Q: What does DFT-PBEsol give for Ba2 Co3 Cu2 Ir1 (#6)?
A: The density of electronic states g(E) within roughly 0.4 eV on either side of the Fermi level is 0.727 states/eV per atom, the spin polarisation in the vicinity of the Fermi level is -26.84 %, the G<sub>H</sub> is 33.04 GPa, the Young's modulus (Voigt–Reuss–Hill average) is 86.94 GPa, the highest Γ-point phonon frequency of the simulation cell is 290.8 cm-1 and the highest spin magnetic moment among all atomic sites is 1.303 μ_B.

Task: estimate the DFT-HSE06 result for Ba2 Cd1 Sr2 Zn1 (#38).
Answer: density of electronic states g(E) within roughly 0.4 eV on either side of the Fermi level 0.835 states/eV per atom, G<sub>H</sub> 11.02 GPa, Young's modulus (Voigt–Reuss–Hill average) 26.70 GPa, highest Γ-point phonon frequency of the simulation cell 102.9 cm-1, mixing enthalpy with respect to Cmmm Ba<sub>4</sub>ZnCd and Cmmm Sr<sub>4</sub>ZnCd -0.568 meV per atom and Poisson's ratio (Voigt–Reuss–Hill average) 0.211

Task: estimate the r²SCAN+rVV10 result for Ni6InSn5 (R32).
Answer: density of electronic states g(E) within roughly 0.4 eV on either side of the Fermi level 0.489 states/eV per atom

Q: What does GFN1-xTB (tight binding) give for B7 N6 Sb1 (#160)?
A: The density of electronic states g(E) within roughly 0.4 eV on either side of the Fermi level is 0.060 states/eV per atom.

Task: estimate the r²SCAN+rVV10 result for ZrTaB4 (P6/mmm) (1 + 1 superlattice).
Answer: density of electronic states g(E) within roughly 0.4 eV on either side of the Fermi level 0.221 states/eV per atom

Q: What does DFT-PBEsol give for Ag10InSn (C2/m)?
A: The density of electronic states g(E) within roughly 0.4 eV on either side of the Fermi level is 0.274 states/eV per atom.

Q: What does DFT (LDA) give for Al2 Ir3 Mo1 (#123)?
A: The density of electronic states g(E) within roughly 0.4 eV on either side of the Fermi level is 0.331 states/eV per atom.

Task: estimate the DFT-HSE06 result for C5 N1 Y4 Zr2 (#8).
Answer: density of electronic states g(E) within roughly 0.4 eV on either side of the Fermi level 0.413 states/eV per atom and mixing enthalpy with respect to P-3m1 Y<sub>2</sub>ZrN<sub>3</sub> and P-3m1 Y<sub>2</sub>ZrC<sub>3</sub> -1.535 meV per atom